Within ωB97X-D3(BJ), gaseous W(CO)5(SMe2)⁺ (doublet, cation of: pentacarbonyl(dimethyl sulfide)tungsten) is found to have a distance from the W centre to the nearest ligand C atom of 2.070 Å, a maximum W–C distance (central atom to ligand) of 2.129 Å, a d(W–S) of 2.470 Å, a min ∠C-W-C of 89 degrees, a maximum bond angle θ(C-W-C) of 179 degrees and a smallest C–W–S bond angle of 89 degrees.